We ran DFT-r2SCAN on an O atom (bonded to 3 In and 1 Zn; 2.95 Å from the defect) at an O vacancy holding one H (charge -1; as H on metal; the missing O was bonded to 1 In, 1 Ga and 1 Zn; nearest metals Zn at 2.0 Å, In at 2.1 Å, Ga at 2.2 Å, Ga at 2.6 Å and Ga at 2.9 Å) in amorphous-phase InGaZnO4 (remark: not checked against measurements; a learned potential made the glass; it may ionize in a larger cell; metals trap two of the electrons, and in HSE06 such forms are almost never as stable as charge +1; without the cell's charged background, about 0.2 eV higher per unit of positive charge; with the core hole its sign may differ) and found that its initial-state O 1s binding energy relative to the average for oxygen in the defect-free film is -0.47 eV and its initial-state ΔBE(O 1s) vs. the same atom without the defect is 0.01 eV. When CH2C(O)CHCCH/IrAl(110) with mixed Al/Ir termination is calculated with rev-vdW-DF2, the sum of net atomic Bader charges over the adsorbate is -1.61 e, the Δφ on adsorption at 1.02 nm² per adsorbate is -0.56 eV and the highest-frequency harmonic mode of the adsorbate is 3094 cm-1. We ran r2SCAN+rVV10 on the reaction GaCH3(g) → GaCH3* (adsorption of a growth species) on adsorbate-free GaAs(001) with the c(4×4)α structure (1.28 nm² surface cell) (remark: not checked against measurements; a bond of the slab itself opens) and found that its E_ad (< 0 for a bound adsorbate) is -2.23 eV. We ran RPBE + defect scattering theory on a S_Si center in NiSi (No. 62) (remark: not checked against measurements) and found that its direction-averaged residual resistivity per atomic percent in the dilute limit is 15.8 μΩ cm per at.%. We ran r2SCAN+rVV10 on rutile-structured TiO2 with 1 aluminum substituted for titanium and 1 interstitially incorporated hydrogen per 8 formula units (pseudomorphic (110) film on MoO2, lowest-energy arrangement identified, space group P1, parent rutile axes, a ≤ b) (remark: not checked against measurements; undoped rutile TiO2 comes out much too soft; includes local shifts around the defects) and found that its average polar shift of Ti in the a direction is 0.050 Å, its site-averaged Ti polar displacement δ_b is 0.026 Å, its avg. Ti polar shift ∥ c is 0.032 Å and its polarization estimated from nominal ionic charges is 13.6 μC/cm². When an adlayer of dmpd on Ru(10-11) (1.59 nm² cell, dmpd: 2,4-dimethylpentadienyl) is calculated with rev-vdW-DF2 (remark: not checked against measurements; a forced packing, past saturation), the mean reaction energy per adsorbate for forming the adlayer from CH4(g) and H2(g), at 3.2 nm⁻² is 5.22 eV and the mean reaction energy per adsorbate for forming the adlayer from CH4(g) and H2(g), at 3.8 nm⁻² is 5.88 eV. We ran DD-r2SCAN on a Te_O center in monoclinic Ga2O3 (O site with Ga coordination number 3 and average bond distance 1.91 Å, supercell moment 0 μB for charge +6, 1 μB for charge +5, metastable atomic arrangement for charge +6) (remark: it has rearranged away from the named sites; the same atoms are lower as another defect; one charge is never the lowest (negative U); an unsure charge correction; the host also self-traps holes; such barriers missed their lab check, and real ones can be far lower) and found that its classical h⁺ capture barrier (CCD curve crossing, q_initial = +5) is 0.00 eV and its Marcus barrier for valence-band hole capture by the +5 charge state is 0.01 eV. We ran ωB97M-V//r2SCAN+rVV10 on Si(NCO)4 adsorbed on a-SiO2 with a surface OH coverage of 4.1 per nm² (1.45 nm² supercell) (remark: not checked against measurements; one patch of a glass that a learned potential made; the reference surface relaxed to a lower form; the slab has a lower form) and found that its molecular adsorption energy (negative if bound) is -1.20 eV. We ran LAK on r2SCAN geometries on 4H-SiC (P63mc) with As on 2.78% of the C sites (1.3×10²¹ cm⁻³) (periodic array of neutral dopants, site beside 4 Si (hexagonal), at the undoped r2SCAN lattice, site symmetry 3m, no spin-orbit coupling) (remark: not checked against measurements) and found that its calculated bandgap of the undoped material is 3.008 eV. We ran r2SCAN-D4//ωB97X-D3(BJ) on the gas-phase ion-pair formation e⁻ + SbMe2(SMe) → SbMe2⁺ + SMe⁻ + e⁻ (remark: not checked against measurements) and found that its thermodynamic threshold energy at 0 K is 8.36 eV. When P21/c-phase Hf0.5Zr0.5O2 doped with aluminum (6.25% of cations), with oxygen vacancies on 1.56% of oxygen sites for charge compensation and on another 3.12% without compensation (fully relaxed, single Hf15Zr15Al2O61 SQS) is calculated with HSE06 on r2SCAN+rVV10 geometries (remark: not checked against measurements), the calculated bandgap energy (counting any defect levels) is 1.74 eV. We ran transition-state theory on r2SCAN+rVV10 on the reaction O-H* + MoO2Cl2 → O-MoO2Cl* + HCl at a full inhibitor layer of butyltrihydroxysilane (bound by Si(nBu)(OH)3 + OH* → SiC4H11O3* + H2O; 3.6 per nm²), less one molecule per cell, on a-Al2O3 with a surface OH coverage of 7.2 per nm² (1.11 nm² supercell, gas pressure 10 Pa) (remark: not checked against measurements; an unconfirmed saddle; one patch of a glass that a learned potential made; the slab has a lower form; with estimated vibrations) and found that its Arrhenius activation energy for reaction from the adsorbed state (400 °C) is 0.09 eV, its log10 of the prefactor of the reaction from the adsorbed state in s⁻¹ at 400 °C is 13.2, its lg(k/s⁻¹) for the reaction starting from the adsorbed state, 400 °C is 12.5, its lg(k_rev/s⁻¹), T = 400 °C is 12.3 and its base-10 logarithm of the reactive sticking coefficient, 400 °C is 0.0.